First-principles data

Zr3Ge2N2 (R-3m, no. 166) by r2SCAN -> magnetic moment 0.00 μB per atom
WNa2O4 (C2/c, no. 15) by r2SCAN -> magnetic moment 0.00 μB per atom
Cu11S9 (R3m) by r2SCAN -> magnetic moment 0.00 μB per atom
PbP2N4 (Pna21, no. 33) by r²SCAN+rVV10 -> magnetic moment 0.00 μB per atom
LaNi2Ru3 (P6/mmm) by r2SCAN (remark: the magnetic order is undecided) -> magnetic moment 0.18 μB per atom
BeLa2B7 (Pnma, no. 62) by r²SCAN+rVV10 -> magnetic moment 0.00 μB per atom
In2Se3 (R3m, no. 160) by rev-vdW-DF2 -> magnetic moment 0.00 μB per atom
Na8Ba3SrMg4P8O32 (P-1, no. 2) by r2SCAN -> magnetic moment 0.00 μB per atom
LiMn11Ge11O36C (P1, no. 1) by HSE06 (remark: the magnetic order is undecided) -> magnetic moment 0.07 μB per atom
HfNTe (P2/c, no. 13) by r2SCAN -> magnetic moment 0.00 μB per atom
MgBa2H2S2 (I4/mmm, no. 139) by HSE06 -> magnetic moment 0.00 μB per atom
BeCo3Ta2 (P63/mmc, no. 194) by r2SCAN -> magnetic moment 0.00 μB per atom
TaTiS4 (Cc, no. 9) by r2SCAN -> magnetic moment 0.00 μB per atom
Ba3H2Si2O6 (P3, no. 143) by r²SCAN+rVV10 -> magnetic moment 0.00 μB per atom
Ni6BP2 (P-6, no. 174) by r2SCAN -> magnetic moment 0.00 μB per atom
KLuZrO4 (P-421m) by r2SCAN -> magnetic moment 0.00 μB per atom
LaSr3AsTe2Se (R3m, no. 160) by r²SCAN+rVV10 -> magnetic moment 0.00 μB per atom
V7CsO16 (P-4, no. 81) by r2SCAN (remark: the magnetic order is undecided) -> magnetic moment 0.08 μB per atom
Mo2Ba3O6N2 (R-3m, no. 166) by r2SCAN -> magnetic moment 0.00 μB per atom
Sc2Ba2O5 (P4/mbm, no. 127) by r2SCAN -> magnetic moment 0.00 μB per atom
AlCrSb2 (Imm2, no. 44) by HSE06+D3 (remark: the magnetic order is undecided) -> magnetic moment 0.00 μB per atom
Sb2As2OSe2S3 (P-1, no. 2) by r²SCAN+D4 -> magnetic moment 0.00 μB per atom
Li2GeO3 (C2/c, no. 15) by r2SCAN -> magnetic moment 0.00 μB per atom
Sc2CsO2N (P-3m1, no. 164) by r²SCAN+rVV10 -> magnetic moment 0.00 μB per atom
Zr2O (Pnnm, no. 58) by r2SCAN -> magnetic moment 0.00 μB per atom
YAgZnF6 (P3) by r2SCAN -> magnetic moment 0.00 μB per atom
Sc5Si3 (P63/mcm, no. 193) by r2SCAN -> magnetic moment 0.00 μB per atom
Au2PdNi3 (C2/m, no. 12) by r2SCAN -> magnetic moment 0.42 μB per atom
TaZr4Hf3C4N4 (R-3m, no. 166) by r2SCAN -> magnetic moment 0.00 μB per atom
Lu4Ge3 (I-43d) by r2SCAN -> magnetic moment 0.00 μB per atom
ordered In0.5Al0.5As (Pna21, no. 33) by r²SCAN+rVV10 -> magnetic moment 0.00 μB per atom
K3ReO5 (P3121) by HSE06 -> magnetic moment 0.00 μB per atom